Simulation summary

## Mo4Cr3WMn4Al4 (P-43m)
DFT-PBEsol results
volume: 13 Å³/atom

## Cs2K2ZnSb2 (R-3m)
DFT-PBEsol results
bulk modulus: 12 GPa

## HfWN (P3m1), (11-20)-oriented surface, d_slab = 7.8 Å
DFT (r2SCAN) results
mean distance to the nearest neighbour: 2.093 Å
distance between the film's outermost nuclei: 6.311 Å
shortest distance between two atoms: 2.032 Å

## H-phase Ti2AlC, substitutional Cl impurity at the C site, 1-in-8 replacement
r2SCAN+SOC results
remark: doubtful: it includes the strain energy of another functional's geometry
substitution energy: 1.7 eV

## Pt4NiCu5 (C2/m)
DFT-PBEsol results
remark: without LO-TO splitting
top optical phonon: 244 cm-1

## CaLa2O4 (Fd-3m), substitutional F impurity at the O site, 1-in-16 replacement
r2SCAN+rVV10 results
net spin moment of the cell: 1 μB
largest spin moment on one atom: 0.089 μB

## Ge5Si (P-62m), (10-11) surface, 8.8 Å film, hydrogen-capped
hybrid DFT (HSE06) results
calculated band gap: 2.0 eV

## In3Ga2As4Sb (Cm), neutral Ga-on-In antisite (site 2 of 3), 30-atom cell
GW (G₀W₀@r2SCAN) results
calculated widest gap near the Fermi level: 0.371 eV
calculated gap between filled and empty levels: 0.371 eV

## Mg4CuIn (C2/c), (100) surface, 7.6 Å film
DFT-PBEsol results
work function: 3.5 eV

## Sc2RhGa8 (P4/mmm), neutral Ga vacancy (site 1 of 3), 33-atom cell, from the pure elements
MS-B86bl results
remark: doubtful: it includes the strain energy of another functional's geometry
defect formation energy: 0.9 eV

## tetragonal AgInSe2, substitutional As impurity at the In site, 1-in-8 replacement
DFT (r2SCAN) results
substitution energy: 2.4 eV

## BaCoSi (P4/nmm)
DFT-PBEsol results
lattice constant a: 3.894 Å
lattice constant c: 9.812 Å

## Ni2As (Fm-3m), (111) surface, 12.5 Å film
DFT (LDA) results
density of states within about 0.2 eV of the Fermi level: 0.892 states/eV per atom

## Sn2BiSb3Te8 (R3m)
rVV10 results
elastic constant C33: 46.29 GPa
elastic constant C44: 29.17 GPa
Poisson's ratio (Hill average): 0.248

## Pb2HgS2I2 (C2/m), (010)-oriented surface, d_slab = 11.1 Å
HISS results
remark: doubtful: it includes the strain energy of another functional's geometry
surface energy: 0.2 J/m2

## Mg2HgZnS4 (I-42m)
WC results
hole mass (harmonic mean over directions): 0.440 m_e
shear modulus (Hill average): 19.34 GPa
Young's modulus (Hill average): 52.71 GPa
elastic constant C11: 81.52 GPa
elastic constant C12: 58.68 GPa
elastic constant C13: 55.74 GPa